Within r²SCAN+rVV10, a surface Cl atom (bonded to Ga; 0.2 Å below the surface's top heavy atom; one of 3 alike) of GaN(0001) with 3/4 ML of Cl (1 ML = one per top-layer Ga atom) (remark: the slab has an unscreened polarization field) is found to have a bond length Cl-Ga of 2.29 Å.
Within harmonic transition-state theory on RPBE//rev-vdW-DF2, the reaction SiN(CH3)2* + H* → HN(CH3)2* + Si* on Si-terminated hexagonal MoSi2(10-11) (remark: the saddle is only one stage's, and another may be higher; DFT didn't follow the whole path) is found to have a log10 of the forward rate constant in s⁻¹ (200 °C, per site at unit coverages) of -0.2, a log10 of the forward rate constant in s⁻¹ (300 °C, per site at unit coverages) of 2.2, a log10 of the forward rate constant in s⁻¹ (400 °C, per site at unit coverages) of 3.8 and a log10 of the backward rate constant in s⁻¹ (300 °C, per site at unit coverages) of 6.9.